DFT results

HSE06 on r2SCAN geometries gives a Zn atom (bonded to 3 O; to 4 O without the defect; 2.26 Å from the defect) at interstitial H (charge -1; as a hydroxyl; nearest metals Zn at 2.3 Å, Zn at 2.4 Å, Zn at 2.6 Å, Ga at 2.6 Å and Zn at 2.6 Å) in gallium zinc oxide (amorphous, 1 Ga per 5 Zn) (remark: such values missed their lab check; a learned potential made the glass; metals trap two of the electrons, and in HSE06 such forms are almost never as stable as charge +1; includes a lasting rearrangement of the glass) a ⁶⁷Zn NMR quadrupolar coupling parameter C_Q of 18.3 MHz.
HSE06 on r2SCAN geometries gives a Zn atom (bonded to 4 O at 1.92 to 2.11 Å) in indium zinc oxide (amorphous, 1 In per 2 Zn) (defect-free, quenched sample 5) (remark: such values missed their lab check; a learned potential made the glass) a ⁶⁷Zn NMR quadrupolar coupling parameter C_Q of 25.1 MHz.